First-principles data

Q: What does DFT-PBEsol give for BaCa2MgSi2O8 (space group P-3)?
A: The E_form is -3.1 eV atom⁻¹.

Task: estimate the DFT-PBEsol result for Hf5TaFe4 (space group P4/mmm).
Answer: E_form -0.2 eV atom⁻¹

Q: What does DFT-PBEsol give for ordered Cd0.8Zn0.2Se0.4S0.4Te0.2 (space group C2)?
A: The E_form is -0.5 eV atom⁻¹.

Task: estimate the DFT (r2SCAN) result for ordered Ta0.5Nb0.5W0.5Mo0.5 (space group P4mm).
Answer: E_form -0.1 eV atom⁻¹

Task: estimate the revTPSS result for Ge2SbPTe6 (space group Pm) (remark: doubtful: it includes the strain energy of another functional's geometry).
Answer: E_form 0.0 eV atom⁻¹

Task: estimate the hybrid DFT (HSE06) result for Pt10PbGeP2 (space group I4/mmm).
Answer: E_form -0.4 eV atom⁻¹

Q: What does DFT-PBEsol give for LaGaSe2 (space group Pmc21)?
A: The E_form is -1.4 eV atom⁻¹.

Q: What does rev-vdW-DF2 give for Ti3Se4STe (space group Cm)?
A: The E_form is -1.1 eV atom⁻¹.

Task: estimate the PET-OMat-S (machine-learned potential) result for Cs2InBiI6 (space group R-3).
Answer: E_form -1.1 eV atom⁻¹

Q: What does PET-OMAD-S (machine-learned potential) give for La2AuAl6Ge4 (space group R-3m)?
A: The E_form is -0.5 eV atom⁻¹.

Task: estimate the DFT-PBEsol result for LaRhSiN (space group P4/nmm).
Answer: E_form -1.3 eV atom⁻¹

Task: estimate the WC result for Sc4SnGeO4 (space group Cmmm) (remark: doubtful: it includes the strain energy of another functional's geometry).
Answer: E_form -2.5 eV atom⁻¹